We ran r2SCAN+rVV10 with HSE06 band edges on the R3c BiAlO3 (11-20)/I-42d copper gallium sulfide (110) interface and found that its valence band offset ΔE_v (positive if lower in CuGaS2) is -2.14 eV and its conduction band offset ΔE_c (positive if lower in CuGaS2) is -0.639 eV.

When Al0.5625Ga0.4375As0.625Sb0.375/InP on InP(001) is calculated with HSE06+SOC, the conduction band offset ΔE_c (positive if lower in Al0.5625Ga0.4375As0.625Sb0.375) is -0.626 eV, the valence band offset ΔE_v (positive if lower in InP) is 0.579 eV, the calculated band gap E_g of Al0.5625Ga0.4375As0.625Sb0.375 is 1.43 eV and the calculated band gap E_g of InP is 1.38 eV.

When the P6_3/mmc lithium peroxide (11-20)/F-43m zinc telluride (110) interface is calculated with r2SCAN+rVV10 with HSE06 band edges, the valence band offset ΔE_v (positive if lower in ZnTe) is -2.39 eV and the conduction band offset ΔE_c (positive if lower in ZnTe) is -0.0657 eV.

We ran r2SCAN+rVV10 on Pnma lanthanum gallate (100) on a Pnma gadolinium orthogallate (001) substrate and found that its work per unit area to separate the interface into two free surfaces is 3.25 J m-2, its smallest cross-interface atomic separation is 1.96 angstrom and its dipole-induced potential shift at the interface is -0.105 eV.

We ran r2SCAN+rVV10 with HSE06 band edges on monolayer MoSSe (Se side down) on Sb(01-12) (remark: this method failed a lab check: a barrier's change between two contacts, against spectra) and found that its Φ_Bn is 0.708 eV and its Φ_Bp is 1.24 eV.

We ran r2SCAN+rVV10 on P6/mmm SrAg5(10-10) on I41/a BaMoO4(101) and found that its smallest cross-interface atomic separation is 2.50 angstrom and its dipole-induced potential shift at the interface is 1.67 eV.

When Zr2Ni2Si3 (Cmcm) is calculated with r2SCAN meta-GGA (remark: the crystal is unstable), the energy released on reaction with solid Cu is 0.66 eV per Cu atom.

When Pnma lanthanum indate (110) on a C2/c tantalum pentoxide (100) substrate is calculated with r2SCAN+rVV10, the work per unit area to separate the interface into two free surfaces is 1.74 J m-2, the smallest cross-interface atomic separation is 2.10 angstrom and the dipole-induced potential shift at the interface is -1.93 eV.

When P6/mmm YGa2(0001) on P63/mmc BN(0001) is calculated with r2SCAN+rVV10 with HSE06 band edges (remark: this method failed a lab check: a barrier's change between two metals on one substrate), the Φ_Bn is 0.918 eV and the Φ_Bp is 4.60 eV.

We ran r2SCAN+rVV10 on I4/mcm Ir3Si (001) on a Cmcm Ca3VN3 (100) substrate and found that its smallest cross-interface atomic separation is 1.97 angstrom and its dipole-induced potential shift at the interface is 3.23 eV.

We ran r2SCAN+rVV10 on bismuth (0001)/N-terminated tantalum nitride (11−21) (ε-TaN structure) and found that its reversible work per unit area to separate the interface into two free surfaces is 1.01 J m-2, its adhesion work (no more than twice the surface energy of the metal) is 0.622 J m-2, its contact angle is 0 degrees and its interfacial separation is 1.64 angstrom.

We ran r2SCAN+rVV10 with HSE06 band edges on Pm-3m Ca3PN (110) contacted by Fm-3m aluminum (110), lattice match 2 (remark: this method failed a lab check: a barrier's change between two metals on one substrate) and found that its Φ_Bn is 0.802 eV and its Φ_Bp is 0.816 eV.

When Fm-3m platinum (111) on a P6_3/mmc Zr2N2S (0001) substrate is calculated with r2SCAN+rVV10 (remark: this method failed a lab check: work of separation), the work per unit area to separate the interface into two free surfaces is 2.23 J m-2.

We ran r2SCAN+rVV10 on P-3m1 zirconium ditelluride (0001) on a P6_3/mmc Ti2AlC (0001) substrate and found that its work per unit area to separate the interface into two free surfaces is 2.06 J m-2, its smallest cross-interface atomic separation is 2.66 angstrom and its work function difference (ZrTe2 minus Ti2AlC) is 0.223 eV.

We ran r2SCAN+rVV10 on Fd-3m carbon (110) on a Fd-3m zinc thioaluminate (110) substrate, lattice match 2 and found that its smallest cross-interface atomic separation is 1.82 angstrom.

We ran r2SCAN meta-GGA on Hf3GeO8 (I-42m) and found that its volume is 11 Å³ per atom.

When Zn(0001) on SiO2(110) (rutile structure) is calculated with r2SCAN+rVV10 (remark: this method failed a lab check: a work of adhesion's change between two substrates), the reversible work per unit area to separate the interface into two free surfaces is 0.460 J m-2, the adhesion work (no more than twice the surface energy of the metal) is 0.455 J m-2 and the contact angle is 102 degrees.

When silver (111)/Sr-terminated strontium zirconate (010) (orthorhombic perovskite type) is calculated with r2SCAN+rVV10, the interfacial separation is 2.68 angstrom.

We ran r2SCAN+rVV10 with HSE06 band edges on Mo0.5W0.5Te2 on GeH (remark: this method failed a lab check: barrier for holes) and found that its valence band offset ΔE_v (positive if lower in Mo0.5W0.5Te2) is -0.208 eV.

We ran r2SCAN+rVV10 with HSE06 band edges on the Fm-3m lithium hydride (100)/Fd-3m germanium (100) interface and found that its valence band offset ΔE_v (positive if lower in Ge) is -2.79 eV and its conduction band offset ΔE_c (positive if lower in Ge) is 0.504 eV.

When Fd-3m zinc chromite (111) on a R-3 CaPdF6 (01-12) substrate is calculated with r2SCAN+rVV10, the work per unit area to separate the interface into two free surfaces is 1.27 J m-2, the smallest cross-interface atomic separation is 1.88 angstrom and the dipole-induced potential shift at the interface is -1.81 eV.

When Tm on CdSe(0001) is calculated with r2SCAN with HSE06 band edges (remark: this method failed a lab check: a barrier's change between two contacts on one III–V crystal; this method failed a lab check: a barrier's change between two nitrides or other such compounds on Si or Ge; 4f levels left out), the Φ_Bn is -0.554 eV and the Φ_Bp is 1.97 eV.

We ran r2SCAN meta-GGA on the CoPd/hafnium oxide interface (remark: a learned potential made the glass) and found that its work function of the separated electrode is 4.71 eV and its unrelaxed interfacial separation energy per unit area is 1.50 J m-2.

We ran r2SCAN+rVV10 on P6_3/mmc magnesium (10-10) on an I222 Ag2BaSnS4 (010) substrate and found that its smallest cross-interface atomic separation is 2.37 angstrom and its dipole-induced potential shift at the interface is -1.03 eV.

We ran HSE06+SOC on an InGaAs (In fraction 0.5)/In0.1875Al0.25Ga0.5625As heterostructure, pseudomorphic on InP(001) and found that its conduction band offset ΔE_c (positive if lower in In0.5Ga0.5As) is 0.337 eV, its valence band offset ΔE_v (positive if lower in In0.1875Al0.25Ga0.5625As) is 0.0301 eV, its calculated band gap E_g of In0.5Ga0.5As is 0.652 eV and its calculated band gap E_g of In0.1875Al0.25Ga0.5625As is 1.02 eV.

When R3m molybdenum disulfide (0001) contacted by Im-3m potassium (110) is calculated with r2SCAN+rVV10 with HSE06 band edges (remark: this method failed a lab check: a barrier's change between two metals on one substrate), the Φ_Bn is 0.366 eV and the Φ_Bp is 1.04 eV.

We ran r2SCAN+rVV10 with HSE06 band edges on the P-3m1 calcium magnesium nitride (0001)/I4_1/amd lutetium orthovanadate (100) interface and found that its valence band offset ΔE_v (positive if lower in LuVO4) is 3.56 eV and its conduction band offset ΔE_c (positive if lower in LuVO4) is 2.44 eV.

When I4/mmm Na2HgO2(001) on P42/mnm TiO2(100) is calculated with r2SCAN+rVV10 with HSE06 band edges, the valence band offset ΔE_v (positive if lower in TiO2) is 2.18 eV and the conduction band offset ΔE_c (positive if lower in TiO2) is 1.60 eV.

When Fm-3m Li2Se(111) on F-43m InP(111)B, fit 2 is calculated with r2SCAN+rVV10, the work per unit area to separate the interface into two free surfaces is 0.948 J m-2, the smallest cross-interface atomic separation is 2.41 angstrom and the dipole-induced potential shift at the interface is -2.04 eV.

We ran r2SCAN+rVV10 on Fm-3m Pt(111) on C2/m In2Si2O7(010), fit 3 and found that its smallest cross-interface atomic separation is 2.14 angstrom and its dipole-induced potential shift at the interface is 0.935 eV.

We ran HSE06 with r2SCAN's spin-orbit shift on 1L-Mo0.25W0.75S2/1L-MoSTe and found that its calculated band gap E_g of MoSTe is 1.49 eV and its calculated band gap E_g of Mo0.25W0.75S2 is 2.05 eV.

When SrGa2Si2O8 (Pnma) is calculated with r2SCAN meta-GGA, the formation energy from the elements is -2.8 eV per atom.